Computed values

bare Ru(0001), surface Ru atom (bonded to H and 9 Ru; level with the adsorbate-free surface's top heavy atom; one of 2 alike) beside the adsorbed product of the step Et* → CH2=CH2* + H* (earlier: Et is adsorbed alone), coverage 0.99 per nm² | r²SCAN ΔSCF on r²SCAN+rVV10 geometries (remark: the product may have lower forms) | Ru 3d5/2 core-electron binding energy (CEBE) from EF on a scale anchored to one measured line: 279.65 eV | Ru 3d5/2 core-level shift with respect to the substrate line: -0.34 eV | ΔBE_initial(Ru 3d5/2) vs. substrate peak: -0.27 eV | final-state component of the Ru 3d5/2 CLS (referenced to the substrate line): -0.07 eV